First-principles data

formula & symmetry & functional & interband ε2 (3 eV) & interband ε2 (5 eV) \\
\hline
La-Mg-Pt compound LaMgPt & Pnma, orthorhombic & r2SCAN & 7.8 & 6.2 \\